Simulation summary

CuMnLiGe₂ in P4/nmm, no. 129 by DFT-r2SCAN → enthalpy of formation -0.10 eV atom⁻¹
Pb3MgZnTe5 in R3m by DFT-r2SCAN → enthalpy of formation -0.59 eV atom⁻¹
TiPbS₂ in R-3m, no. 166 by DFT-r2SCAN → enthalpy of formation -1.19 eV atom⁻¹
Ti₂HfSb in Cmcm, no. 63 by DFT-r2SCAN → enthalpy of formation -0.40 eV atom⁻¹
RbGeCl₃ (rubidium germanium chloride) in P2₁/m, no. 11 by DFT-r2SCAN → enthalpy of formation -1.51 eV atom⁻¹
TiOCl₂ (titanium(IV) oxychloride) in Imm2, no. 44 by r2SCAN+rVV10 → enthalpy of formation -2.36 eV atom⁻¹
Li2HF in R-3m by DFT-r2SCAN → enthalpy of formation -1.80 eV atom⁻¹
TcScC₂ in R-3m, no. 166 by DFT-PBE → enthalpy of formation -0.16 eV atom⁻¹
Hg₂MgNa in P4/mmm, no. 123 by DFT-r2SCAN → enthalpy of formation -0.23 eV atom⁻¹
Ga₂CaO₂Se₂ in P-3m1, no. 164 by r2SCAN+rVV10 → enthalpy of formation -1.81 eV atom⁻¹
Rh₄Sc₅Lu in P4/mmm, no. 123 by DFT-r2SCAN → enthalpy of formation -0.82 eV atom⁻¹
Au₂Li₃I₅ in C222, no. 21 by r2SCAN+rVV10 → enthalpy of formation -0.81 eV atom⁻¹
H₆O₂SnCl₆ in P321, no. 150 by r2SCAN+rVV10 → enthalpy of formation -1.03 eV atom⁻¹
PaLi₅O₅ in C2/m, no. 12 by DFT-r2SCAN → enthalpy of formation -2.63 eV atom⁻¹
ReScC₂ in R-3m, no. 166 by DFT-r2SCAN → enthalpy of formation -0.27 eV atom⁻¹
PbO in P213 by r2SCAN+rVV10 → enthalpy of formation -1.22 eV atom⁻¹ [lab value: PbO (red, II, P4/nmm): formation enthalpy -52.4 kcal/mol]
Ga₄Mg₄Ba₃ in I4/mmm, no. 139 by DFT-r2SCAN → enthalpy of formation -0.38 eV atom⁻¹
BeCl2 in P-4m2 by r2SCAN+rVV10 → enthalpy of formation -1.68 eV atom⁻¹ [lab value: BeCl2 (α): formation enthalpy -490.4 kJ/mol (298 K)]
MgLi₉B₉ in P-6m2, no. 187 by DFT-r2SCAN → enthalpy of formation -0.19 eV atom⁻¹
AuI2Cl in C2/m by r2SCAN+rVV10 → enthalpy of formation -0.12 eV atom⁻¹
PtSrP in P2₁3, no. 198 by DFT-r2SCAN → enthalpy of formation -1.26 eV atom⁻¹
HgIn₂Se₄ (mercury indium selenide) in P2₁/m, no. 11 by HSE06+D3 → enthalpy of formation -0.53 eV atom⁻¹
Sn₂Hg₂SrNa in P-6m2, no. 187 by DFT-r2SCAN → enthalpy of formation -0.44 eV atom⁻¹
CuScSiH in P-6m2, no. 187 by DFT-PBEsol → enthalpy of formation -0.54 eV atom⁻¹